Computed values

Within LAK, Hf$_{4}$IrRh$_{3}$As$_{4}$ in P$\bar{4}$3m, cubic is found to have an energy of mixing from HfRhAs and HfIrAs in the F-43m structure of 0.363 meV/atom.